DFT results

compound & space group & system & experiment & method & computed energy gap [eV] \\
\hline
B2Al2AsSb3 & Fmm2 & - & - & HSE & 0.43 \\
NaCl-type SnS & - & at 3 GPa & SnS (orthorhombic, Pnma) at ambient pressure: band gap = 1.08 eV & GGA-PBEsol & 0.00 \\